Simulation summary

Formula; Symmetry; Theory; Hole mass (in the ab plane) [m_e]; Hole mass (along c) [m_e]
FeHfTaO₆; No. 102; r²SCAN+U; 2.0; 2.5